r²SCAN+rVV10 predicts that Al1 F6 H3 Mg1 O1 in Ima2 has a ρ of 2.49 g/cm3, an energy above the lowest-energy combination of other phases of 10 meV atom⁻¹ and an atomisation energy per atom of 4.56 eV atom⁻¹.

r2SCAN gives CuCo(CO3)2 in P-1 a ρ of 4.32 g/cm3, an energy above the lowest-energy combination of other phases of 5 meV atom⁻¹ and an atomisation energy per atom of 5.36 eV atom⁻¹.

r²SCAN+rVV10 predicts that CsNaAu2S2 in Cmme has a ρ of 6.31 g/cm3, an energy above the lowest-energy combination of other phases of 79 meV atom⁻¹ and an atomisation energy per atom of 3.35 eV atom⁻¹.

r2SCAN predicts that Bi4 O12 Tl3 in R3 has a ρ of 9.73 g/cm3, an energy above the lowest-energy combination of other phases of 39 meV atom⁻¹, an atomisation energy per atom of 3.57 eV atom⁻¹ and a N(E_F) of 0.24 per eV per atom.

r2SCAN predicts that C3 Lu2 N6 in R32 has a ρ of 4.68 g/cm3, an energy above the lowest-energy combination of other phases of 47 meV atom⁻¹ and an atomisation energy per atom of 6.35 eV atom⁻¹.

r2SCAN gives TiTa2Be2 in P4/mbm a ρ of 10.18 g/cm3, an energy above the lowest-energy combination of other phases of 54 meV atom⁻¹, an atomisation energy per atom of 5.77 eV atom⁻¹ and a N(E_F) of 0.62 per eV per atom.

r²SCAN+rVV10 gives Cs3 S3 Sb1 in P2_13 a ρ of 3.84 g/cm3, an energy above the lowest-energy combination of other phases of -84 meV atom⁻¹ and an atomisation energy per atom of 3.24 eV atom⁻¹.

r2SCAN predicts that Ni2 Pb1 Sc2 in Cmmm has a ρ of 7.68 g/cm3, an atomisation energy per atom of 4.53 eV atom⁻¹ and a N(E_F) of 0.62 per eV per atom.

r²SCAN+D4 gives B1 F1 O1 in Pca2_1 a ρ of 2.75 g/cm3 and an energy above the lowest-energy combination of other phases of -15 meV atom⁻¹.

r2SCAN gives R-phase TiNi in P-3 a ρ of 6.64 g/cm3, an energy above the lowest-energy combination of other phases of 34 meV atom⁻¹ and a N(E_F) of 0.70 per eV per atom. In experiments on TiNi (phase not stated), the density is 6.4 g/cm³.

r²SCAN+rVV10 predicts that Mn1 Ni1 Se2 in Pmc2_1 has a ρ of 5.15 g/cm3, an energy above the lowest-energy combination of other phases of 111 meV atom⁻¹, an atomisation energy per atom of 3.97 eV atom⁻¹ and a N(E_F) of 0.25 per eV per atom.

r²SCAN+rVV10 gives Ag2 Cs2 S4 Ti1 in P4_2/mcm a ρ of 4.46 g/cm3, an energy above the lowest-energy combination of other phases of -53 meV atom⁻¹ and an atomisation energy per atom of 3.99 eV atom⁻¹.

r2SCAN predicts that Lu1 O6 U2 in Immm has a ρ of 10.83 g/cm3, an atomisation energy per atom of 7.31 eV atom⁻¹ and a N(E_F) of 0.31 per eV per atom.

r2SCAN gives Cu1 Ni4 Zr1 in F-43m a ρ of 8.73 g/cm3, an energy above the lowest-energy combination of other phases of -38 meV atom⁻¹, an atomisation energy per atom of 5.04 eV atom⁻¹ and a N(E_F) of 0.59 per eV per atom.

PBE gives As1 Ir1 Zr1 in Pnma (ISPIN = 1) a ρ of 11.77 g/cm3, an atomisation energy per atom of 6.39 eV atom⁻¹ and a N(E_F) of 0.16 per eV per atom.

r2SCAN predicts that Fe9 Si4 Ti3 in I4/mmm has a ρ of 7.10 g/cm3, an energy above the lowest-energy combination of other phases of 44 meV atom⁻¹, an atomisation energy per atom of 5.07 eV atom⁻¹ and a N(E_F) of 0.27 per eV per atom.

r2SCAN predicts that VCr2C2 in Cmcm has a ρ of 6.24 g/cm3.

r²SCAN+rVV10 gives Si1 Ta1 Te1 in P4/nmm a ρ of 8.88 g/cm3, an atomisation energy per atom of 5.65 eV atom⁻¹ and a N(E_F) of 0.386 per eV per atom.

PBEsol predicts that Hg1 Sn1 Sr1 in P6_3mc has a ρ of 8.06 g/cm3 and a N(E_F) of 0.13 per eV per atom.

r2SCAN gives LuIrGe in P-62m a ρ of 13.93 g/cm3, an energy above the lowest-energy combination of other phases of 14 meV atom⁻¹, an atomisation energy per atom of 6.11 eV atom⁻¹ and a N(E_F) of 0.26 per eV per atom.

r²SCAN+rVV10 predicts that MgCrV2O6 in R3 has a ρ of 4.67 g/cm3, an energy above the lowest-energy combination of other phases of 33 meV atom⁻¹ and an atomisation energy per atom of 5.96 eV atom⁻¹.

r²SCAN+rVV10 predicts that As1 Rb2 Te2 in P-1 has a ρ of 3.90 g/cm3, an energy above the lowest-energy combination of other phases of 45 meV atom⁻¹ and an atomisation energy per atom of 2.74 eV atom⁻¹.

r²SCAN+rVV10 gives Er1 Li2 Te4 Y1 in R-3m a ρ of 5.73 g/cm3 and an energy above the lowest-energy combination of other phases of 0 meV atom⁻¹.

r2SCAN gives Ni1 S6 V3 in C2/m a ρ of 4.01 g/cm3, an energy above the lowest-energy combination of other phases of 41 meV atom⁻¹, an atomisation energy per atom of 4.64 eV atom⁻¹ and a N(E_F) of 0.35 per eV per atom.

r2SCAN gives Al1 B2 Lu1 O6 in C2/c a ρ of 6.28 g/cm3, an energy above the lowest-energy combination of other phases of 32 meV atom⁻¹ and an atomisation energy per atom of 6.86 eV atom⁻¹.

r2SCAN gives AgIn5S8 in F-43m a ρ of 4.84 g/cm3, an energy above the lowest-energy combination of other phases of -12 meV atom⁻¹ and an atomisation energy per atom of 3.46 eV atom⁻¹. Experiment gives Ag0.5In2.5S4 (alloy, spinel, Fd-3m) a density of 4.92 g/cm³ (X-ray density).

PBE predicts that Ga1 Ni2 Sc1 in Fm-3m has a ρ of 6.96 g/cm3, an energy above the lowest-energy combination of other phases of 9 meV atom⁻¹, an atomisation energy per atom of 4.63 eV atom⁻¹ and a N(E_F) of 0.61 per eV per atom.

r2SCAN predicts that SrFeIO6 in P312 has a ρ of 4.85 g/cm3, an energy above the lowest-energy combination of other phases of -26 meV atom⁻¹ and an atomisation energy per atom of 4.24 eV atom⁻¹.

r2SCAN predicts that Cs2 Hg1 Pt1 in Fm-3m has a ρ of 7.38 g/cm3, an energy above the lowest-energy combination of other phases of 193 meV atom⁻¹ and an atomisation energy per atom of 1.94 eV atom⁻¹.

r2SCAN predicts that B6 Co8 Hf3 Ni12 in Fm-3m has a ρ of 10.00 g/cm3, an energy above the lowest-energy combination of other phases of 52 meV atom⁻¹, an atomisation energy per atom of 5.52 eV atom⁻¹ and a N(E_F) of 0.58 per eV per atom.

r2SCAN gives Ho1 Pt1 Sn1 in P-62m a ρ of 12.41 g/cm3, an energy above the lowest-energy combination of other phases of -154 meV atom⁻¹ and a N(E_F) of 0.28 per eV per atom.

r2SCAN gives Cu2 Li1 O2 in C2/m a ρ of 5.54 g/cm3, an energy above the lowest-energy combination of other phases of -19 meV atom⁻¹ and an atomisation energy per atom of 4.11 eV atom⁻¹.